Calculated properties

DFT-r2SCAN run on La3Al2I4 (P21/m) finished: ratio of the second-greatest to the greatest of the three principal plasma energies = 0.98, share of sunlight that a flat surface absorbs = 72 %, transmittance of daylight through a film 200 nm thick = 1 %, plasmonic quality −ε1/ε2 at 555 nm = 0.00, reflectance at 555 nm = 23 %, contrast of the reflectance between polarisations at 555 nm = 1 points
DFT-r2SCAN run on IrRh₆RuV (Cmmm) finished: ratio of the second-greatest to the greatest of the three principal plasma energies = 0.98, share of sunlight that a flat surface absorbs = 21 %, transmittance of daylight through a film 10 nm thick = 8 %, plasmonic quality −ε1/ε2 at 633 nm = 0.71, reflectance at 633 nm = 78 %, contrast of the reflectance between polarisations at 633 nm = 1 points
DFT-r2SCAN run on V2N (P42/mnm) finished: ratio of the second-greatest to the greatest of the three principal plasma energies = 1, share of sunlight that a flat surface absorbs = 38 %, transmittance of daylight through a film 10 nm thick = 22 %, plasmonic quality −ε1/ε2 at 633 nm = 0.32, reflectance at 633 nm = 63 %, contrast of the reflectance between polarisations at 633 nm = 10 points
DFT-r2SCAN run on GeSi₄Sr (P3̄m1) (remark: only rough, in a semimetal) finished: ratio of the second-greatest to the greatest of the three principal plasma energies = 1
DFT-r2SCAN run on NiVOSeBr (Pmmn) finished: ratio of the second-greatest to the greatest of the three principal plasma energies = 0.90, share of sunlight that a flat surface absorbs = 74 %, transmittance of daylight through a film 200 nm thick = 3 %, plasmonic quality −ε1/ε2 at 555 nm = 0.00, reflectance at 555 nm = 18 %, contrast of the reflectance between polarisations at 555 nm = 6 points
DFT-r2SCAN run on Au₂Cu₃K (P6/mmm) finished: ratio of the second-greatest to the greatest of the three principal plasma energies = 0.60, share of sunlight that a flat surface absorbs = 38 %, transmittance of daylight through a film 10 nm thick = 32 %, plasmonic quality −ε1/ε2 at 633 nm = 0.30, reflectance at 633 nm = 62 %, contrast of the reflectance between polarisations at 633 nm = 23 points
DFT-r2SCAN run on NbS₄Te (Cmc2₁) finished: ratio of the second-greatest to the greatest of the three principal plasma energies = 0.89, share of sunlight that a flat surface absorbs = 63 %, transmittance of daylight through a film 10 nm thick = 47 %, plasmonic quality −ε1/ε2 at 633 nm = 0.00, reflectance at 633 nm = 38 %, contrast of the reflectance between polarisations at 633 nm = 22 points
DFT-r2SCAN run on DyMg₇ (I4/mmm) finished: ratio of the second-greatest to the greatest of the three principal plasma energies = 1, share of sunlight that a flat surface absorbs = 25 %, transmittance of daylight through a film 200 nm thick = 0.00 %, plasmonic quality −ε1/ε2 at 555 nm = 1.15, reflectance at 555 nm = 76 %, contrast of the reflectance between polarisations at 555 nm = 1 points
r2SCAN+rVV10 run on MgSb₃Te₂ (P3̄m1) finished: ratio of the second-greatest to the greatest of the three principal plasma energies = 0.91, share of sunlight that a flat surface absorbs = 31 %, plasmonic quality −ε1/ε2 at 350 nm = 1.89, reflectance at 350 nm = 77 %, contrast of the reflectance between polarisations at 350 nm = 5 points
DFT-r2SCAN run on Mg2Hg (I4/mmm) finished: ratio of the second-greatest to the greatest of the three principal plasma energies = 1, share of sunlight that a flat surface absorbs = 20 %, transmittance of daylight through a film 10 nm thick = 13 %, plasmonic quality −ε1/ε2 at 633 nm = 1.12, reflectance at 633 nm = 82 %, contrast of the reflectance between polarisations at 633 nm = 2 points
r2SCAN+rVV10 run on NdPrTe₂ (R3m) finished: ratio of the second-greatest to the greatest of the three principal plasma energies = 1, share of sunlight that a flat surface absorbs = 53 %, plasmonic quality −ε1/ε2 at 800 nm = 0.95, reflectance at 800 nm = 66 %, contrast of the reflectance between polarisations at 800 nm = 3 points
DFT-r2SCAN run on Re₃TiW₆ (R3̄m) finished: ratio of the second-greatest to the greatest of the three principal plasma energies = 1, share of sunlight that a flat surface absorbs = 36 %, transmittance of daylight through a film 10 nm thick = 20 %, plasmonic quality −ε1/ε2 at 633 nm = 0.00, reflectance at 633 nm = 54 %, contrast of the reflectance between polarisations at 633 nm = 0 points
DFT-r2SCAN run on Li2Ca6Sc4O11 (Pmmm) finished: ratio of the second-greatest to the greatest of the three principal plasma energies = 0.85, share of sunlight that a flat surface absorbs = 84 %, transmittance of daylight through a film 200 nm thick = 7 %, plasmonic quality −ε1/ε2 at 555 nm = 0.00, reflectance at 555 nm = 14 %, contrast of the reflectance between polarisations at 555 nm = 6 points
DFT-r2SCAN run on In₄Pt₂Y₅ (Pbam) finished: ratio of the second-greatest to the greatest of the three principal plasma energies = 0.56, share of sunlight that a flat surface absorbs = 43 %, transmittance of daylight through a film 10 nm thick = 25 %, plasmonic quality −ε1/ε2 at 633 nm = 0.00, reflectance at 633 nm = 53 %, contrast of the reflectance between polarisations at 633 nm = 5 points
r2SCAN+rVV10 run on AsTa₉ (P4/nmm) finished: ratio of the second-greatest to the greatest of the three principal plasma energies = 1, share of sunlight that a flat surface absorbs = 36 %, transmittance of daylight through a film 10 nm thick = 33 %, plasmonic quality −ε1/ε2 at 633 nm = 0.07, reflectance at 633 nm = 46 %, contrast of the reflectance between polarisations at 633 nm = 2 points
r2SCAN+rVV10 run on α-O₂Pb (remark: only rough, in a semimetal) finished: ratio of the second-greatest to the greatest of the three principal plasma energies = 0.96